A defect pair of a H interstitial and Cl at the O position in monoclinic zirconium(IV) oxide (charge +1, spin 1/2, on the O site with 3 Zr at a mean 2.09 Å, about C1 symmetry, nucleus: Zr with 6 O at 2.11 to 2.27 Å and 1 Cl at 2.44 Å, with the most spin) was studied in hybrid DFT (HSE06) (remark: hardly checked against measurements for such a metal; this charge is never the stable one; much of the isotropic part may be the PAW potential's error; the isotropic part is numerically unsure by about 3 MHz; the orbital term is left out, and may be large; the isotropic part lacks core polarization), where its ⁹¹Zr principal hyperfine coupling constant of smallest magnitude equals 61.0 MHz, its A(⁹¹Zr) principal value (middle in magnitude) equals 80.0 MHz and its largest-magnitude principal value of the ⁹¹Zr hyperfine tensor equals 109 MHz.